{"formula": "tetragonal ordered Ge₀.₂Si₀.₈C", "sg": "I-4m2", "case": "+1.6% biaxial strain in the (001) plane", "xc": "DFT (LDA)", "CBM effective mass [m_e]": 0.34}
{"formula": "tetragonal ordered CaZr₀.₅Ti₀.₅O₃", "sg": "P4/mmm", "xc": "PBEsol+U", "remark": "doubtful", "CBM effective mass [m_e]": 0.71}
{"formula": "cubic RbCsTeI₆", "sg": "F-43m", "case": "+4.5% uniaxial strain along [001], other dimensions held", "xc": "SCAN", "CBM effective mass [m_e]": 0.28}
{"formula": "tetragonal ordered Mg₀.₅Cd₀.₂₅Zn₀.₂₅O", "sg": "P4mm", "xc": "DFT (LDA)", "CBM effective mass [m_e]": 0.25}
{"formula": "monoclinic Ge₅SiP₆", "sg": "Cm", "case": "-1.2% uniaxial strain along [100]", "xc": "PBE+D3(BJ)", "remark": "doubtful: the gap is so narrow that the bands may be inverted", "CBM effective mass [m_e]": 0.26}
{"formula": "orthorhombic ordered Ge₀.₁₂₅Si₀.₈₇₅", "sg": "Amm2", "xc": "rSCAN", "remark": "doubtful", "CBM effective mass [m_e]": 0.33}
{"formula": "monoclinic ordered MgSn₀.₅Si₀.₅N₂", "sg": "C2", "case": "+2.4% biaxial strain in the (001) plane", "xc": "DFT-PBE", "CBM effective mass [m_e]": 0.24}
{"formula": "beta-tin nitride", "xc": "DFT (LDA)", "remark": "doubtful: the gap is so narrow that the bands may be inverted", "CBM effective mass [m_e]": 0.09}
{"formula": "tetragonal gold(I) bromide", "sg": "I4₁/amd", "case": "at 4 GPa", "xc": "DFT (r2SCAN)", "CBM effective mass [m_e]": 0.16}
{"formula": "orthorhombic Ca₃AsSb", "sg": "Pmm2", "case": "+2% biaxial strain in the (001) plane, other dimensions held", "xc": "RPBE", "remark": "doubtful", "CBM effective mass [m_e]": 0.31}
{"formula": "monoclinic silver tellurite", "sg": "C2/m", "xc": "r²SCAN+D4", "CBM effective mass [m_e]": 0.94}
{"formula": "AlTaO4", "sg": "Cmc21", "xc": "DFT (LDA)", "remark": "doubtful", "CBM effective mass [m_e]": 2.03}